[r2SCAN meta-GGA] amorphous InGaZnO4 cooled from the melt at 3 K/ps, O atom (bonded to 2 In and 1 Ga; 3.31 Å from the defect) at an O vacancy holding one H (charge +1; as H on metal; the missing O was bonded to 2 Ga and 1 Zn; nearest metals Ga at 1.7 Å, Zn at 1.8 Å, Ga at 2.1 Å, Zn at 3.6 Å and In at 3.6 Å) (remark: such values missed their lab check; a learned potential made the glass; includes a lasting rearrangement of the glass): quadrupole coupling C_Q of ¹⁷O = 3.52 MHz, field-gradient asymmetry η = 0.28